polar orthorhombic (Pca21) ZrO2 with Al on 6.25% of the cation sites and compensating vacancies on 1.56% of the O sites, (111) film at -1% biaxial strain, one quasi-random Zr30Al2O63 cell, uniform polarization reversal with the polar and spacer layers swapping roles; r2SCAN+rVV10 (remark: the polar phase is strongly distorted); V/N_cation at the transition state: 33.69 Å³; calculated bandgap energy (at the transition state): 4.02 eV
polar orthorhombic (Pca21) HfO2 with Ce on 6.25% of the cation sites, (111) film, +1% biaxial strain, Hf30Ce2O64 SQS cell, homogeneous polarization switching with polar and spacer layers interchanged; r2SCAN+rVV10 (remark: another path to the same state is lower); V/N_cation at the transition state: 35.78 Å³; calculated bandgap energy (at the transition state): 2.51 eV
polar orthorhombic Pca2_1 phase of HfO2 with 12.5% of its cations replaced by Al clustered on neighbouring sites and 3.12% of its O sites vacant for charge compensation, uniform switching with interconversion of polar and spacer layers, Hf28Al4O62 supercell, no external stress; r2SCAN+rVV10; V/N_cation at the transition state: 33.00 Å³; calculated bandgap energy (at the transition state): 4.24 eV
polar orthorhombic (Pca21) Hf0.5Zr0.5O2 with Sc on 12.5% of the cation sites and Nb on 12.5% of the cation sites, stress-free, one quasi-random Hf12Zr12Sc4Nb4O64 cell, uniform polarization reversal with the polar and spacer layers swapping roles; r2SCAN+rVV10 (remark: another path to the same state is lower); V/N_cation at the transition state: 35.09 Å³; calculated bandgap energy (at the transition state): 3.87 eV
GaN in the NaCl (B1) structure containing 25% magnesium and 25% silicon on the metal sites, zero external stress, random alloy modelled by one Ga24Mg12Si12N48 SQS; r2SCAN+rVV10; volume per cation site: 18.08 Å³
polar orthorhombic (Pca21) HfO2 with Ca on 3.12% of the cation sites and compensating vacancies on 1.56% of the O sites, (111) thin film, -3% epitaxial strain, one Hf31CaO63 SQS supercell, lowest unconstrained path found for ferroelectric switching of 32 f.u.; r2SCAN+rVV10; V/N_cation at the transition state: 32.23 Å³; calculated bandgap energy (at the transition state): 4.14 eV
non-polar orthorhombic HfO2 (space group Pbcn), polar-phase (101) in-plane lattice, ε∥ = +1%, this phase in its lowest-energy epitaxial orientation; r2SCAN+rVV10; volume per cation site: 35.83 Å³; half the trace of the in-plane stress tensor (tensile positive): 3.4 GPa
polar orthorhombic (Pca21) HfO2 with La on 6.25% of the cation sites and Ta on 6.25% of the cation sites, (001) film, εxx = εyy = 0%, single SQS cell (Hf28La2Ta2O64); r2SCAN+rVV10; volume per cation site: 33.76 Å³; mean polar displacement of the anions from their fluorite sites: 0.280 angstrom; half the trace of the in-plane stress tensor (tensile positive): 0.1 GPa
polar orthorhombic (Pca21) ZrO2 with Ca on 3.12% of the cation sites and compensating vacancies on 1.56% of the O sites, (001) epitaxial film, biaxial strain of +2%, alloy modelled by one Zr31CaO63 SQS, spatially uniform switching by oxygen transit through the metal planes, via Pbcm; r2SCAN+rVV10; V/N_cation at the transition state: 33.90 Å³; calculated bandgap energy (at the transition state): 3.36 eV
h-BN-like ZnO with 41.7% Mg substitution on the cation sublattice, layers constrained to be planar, zero external stress, random alloy modelled by one Zn28Mg20O48 SQS; r2SCAN+rVV10; volume per cation site: 22.16 Å³; c/a ratio: 1.249
(Gd, Ta)-codoped t-Hf0.5Zr0.5O2 (P42/nmc) with dopants on 6.25% and 6.25% of cation sites, respectively, zero external stress, random alloy modelled by one Hf14Zr14Gd2Ta2O64 SQS; r2SCAN+rVV10; volume per cation site: 33.64 Å³
layered hexagonal (held flat) AlN with Sc on 16.7% of the cation sites, clamped to the wurtzite phase's (0001) plane at -1% biaxial strain, one quasi-random Al40Sc8N48 cell; r2SCAN+rVV10; volume per cation site: 19.30 Å³; c/a ratio: 1.428; half the trace of the in-plane stress tensor (tensile positive): -38.0 GPa
P42/nmc-phase Hf0.5Zr0.5O2 (tetragonal), epitaxially strained to the (111) plane of the polar phase at -1% biaxial strain, in its own lowest-energy orientation, single Hf16Zr16O64 SQS; r2SCAN+rVV10; volume per cation site: 33.10 Å³; half the trace of the in-plane stress tensor (tensile positive): -1.9 GPa
polar o-phase of Hf0.25Zr0.75O2 (Pca2₁), stress-free boundary conditions, one quasirandom Zr24Hf8O64 simulation cell, whole-cell polarization switching that swaps polar and spacer layers; r2SCAN+rVV10 (remark: another path to the same state is lower); V/N_cation at the transition state: 36.08 Å³; calculated bandgap energy (at the transition state): 5.15 eV
polar orthorhombic (Pca21) HfO2 with Al on 6.25% of the cation sites and compensating vacancies on 1.56% of the O sites, (001) epitaxial film, biaxial strain of 0%, alloy modelled by one Hf30Al2O63 SQS, spatially uniform switching by oxygen transit through the metal planes, via Pbcm; r2SCAN+rVV10; V/N_cation at the transition state: 32.17 Å³; calculated bandgap energy (at the transition state): 4.00 eV
layered hexagonal (held flat) Al0.75Sc0.25N with Hf on 18.8% of the cation sites and compensating vacancies on 6.25% of the cation sites, stress-free, one quasi-random Al24Sc12Hf9N48 cell; r2SCAN+rVV10; volume per cation site: 23.06 Å³; c/a ratio: 1.258
polar orthorhombic (Pca21) HfO2 with Sc on 3.12% of the cation sites and Ta on 3.12% of the cation sites, σ = 0, Hf30ScTaO64 SQS (one configuration), homogeneous P reversal through Pbcm, O anions traversing the metal planes; r2SCAN+rVV10; V/N_cation at the transition state: 32.19 Å³; calculated bandgap energy (at the transition state): 4.39 eV
polar orthorhombic Hf0.5Zr0.5O2 whose cation sites are 6.25% La and 3.12% Ti, with 1.56% of the O sites vacant to compensate, stress-free, single Zr15Hf14La2TiO63 special quasirandom structure, collective polarization reversal through the nonpolar tetragonal intermediate; r2SCAN+rVV10; V/N_cation at the transition state: 34.20 Å³; calculated bandgap energy (at the transition state): 3.53 eV
gadolinium-doped Al0.83Sc0.17N, rocksalt phase, doping level 2.08% of cation sites, zero external stress, random alloy modelled by one Al39Sc8GdN48 SQS; r2SCAN+rVV10; volume per cation site: 17.94 Å³
polar orthorhombic (Pca21) HfO2 with Al on 3.12% of the cation sites and Nb on 3.12% of the cation sites, stress-free, one quasi-random Hf30AlNbO64 cell, uniform polarization reversal with oxygen crossing the cation planes, through Pbcm; r2SCAN+rVV10; V/N_cation at the transition state: 32.06 Å³; calculated bandgap energy (at the transition state): 3.66 eV
wurtzite AlN with Li on 12.5% of the cation sites and Si on 25% of the cation sites, stress-free, one quasi-random Al30Si12Li6N48 cell; r2SCAN+rVV10; volume per cation site: 20.13 Å³; c/a ratio: 1.603; mean wurtzite u value: 0.3807
P42/nmc tetragonal HfO2, Sc on 6.25% of cation sites, compensating O vacancies on 1.56% of O sites, epitaxially strained to the (111) plane of the polar phase at +1% biaxial strain, in its own lowest-energy orientation, single Hf30Sc2O63 SQS; r2SCAN+rVV10 (remark: the tetragonal cell is distorted, and is tetragonal only on average); volume per cation site: 33.14 Å³; half the trace of the in-plane stress tensor (tensile positive): -0.1 GPa
zinc blende Ga0.75Sc0.25N with B on 16.7% of the cation sites, stress-free, one quasi-random Ga28Sc12B8N48 cell; r2SCAN+rVV10; volume per cation site: 22.32 Å³
polar orthorhombic (Pca21) Hf0.5Zr0.5O2 with In on 12.5% of the cation sites and Ta on 12.5% of the cation sites, σ = 0, Hf12Zr12In4Ta4O64 SQS (one configuration), homogeneous P reversal through Pbcm, O anions traversing the metal planes; r2SCAN+rVV10; V/N_cation at the transition state: 32.68 Å³; calculated bandgap energy (at the transition state): 4.05 eV
rock salt GaN with Zr on 12.5% of the cation sites and compensating vacancies on 4.17% of the cation sites, stress-free, one quasi-random Ga40Zr6N48 cell; r2SCAN+rVV10; volume per cation site: 19.62 Å³
B1-phase Al0.75Sc0.25N with Ge occupying 12.5% of the cation sites and 4.17% of the cation sites vacant for charge compensation, zero external stress, random alloy modelled by one Al28Sc12Ge6N48 SQS; r2SCAN+rVV10; volume per cation site: 18.36 Å³
polar orthorhombic (Pca21) ZrO2 with Al on 3.12% of the cation sites, Y on 3.12% of the cation sites and compensating vacancies on 1.56% of the O sites, stress-free, one quasi-random Zr30AlYO63 cell, uniform polarization reversal with oxygen crossing the cation planes, through Pbcm; r2SCAN+rVV10; V/N_cation at the transition state: 33.21 Å³; calculated bandgap energy (at the transition state): 3.92 eV
polar orthorhombic (Pca21) HfO2 with Ti on 18.8% of the cation sites, stress-free boundary conditions, one quasirandom Hf26Ti6O64 simulation cell, whole-cell polarization switching that swaps polar and spacer layers; r2SCAN+rVV10; V/N_cation at the transition state: 34.05 Å³; calculated bandgap energy (at the transition state): 3.53 eV
wurtzite AlN with B on 20.8% of the cation sites, stress-free, one quasi-random Al38B10N48 cell, lowest unconstrained path found for polarization reversal in 48 formula units; r2SCAN+rVV10; V/N_cation at the transition state: 19.08 Å³; c/a ratio in the transition-state geometry: 1.629; calculated bandgap energy (at the transition state): 4.58 eV
polar orthorhombic HfO2 whose cation sites are 6.25% Al and 3.12% Si, with 1.56% of the O sites vacant to compensate, σ = 0, Hf29Al2SiO63 SQS (one configuration), homogeneous P reversal through Pbcm, O anions traversing the metal planes; r2SCAN+rVV10; V/N_cation at the transition state: 32.09 Å³; calculated bandgap energy (at the transition state): 4.05 eV
polar orthorhombic HfO2 whose cation sites are 3.12% Y and 3.12% Gd, with 1.56% of the O sites vacant to compensate, fully relaxed, one Hf30YGdO63 SQS, lowest unconstrained polarization switching pathway found for 32 f.u.; r2SCAN+rVV10 (remark: 4f levels left out); V/N_cation at the transition state: 33.20 Å³; calculated bandgap energy (at the transition state): 3.94 eV
polar orthorhombic (Pca21) HfO2 with La on 6.25% of the cation sites and compensating vacancies on 1.56% of the O sites, (111) film at +1% biaxial strain, one quasi-random Hf30La2O63 cell; r2SCAN+rVV10; volume per cation site: 34.18 Å³; mean polar displacement of the anions from their fluorite sites: 0.269 angstrom; half the trace of the in-plane stress tensor (tensile positive): 3.6 GPa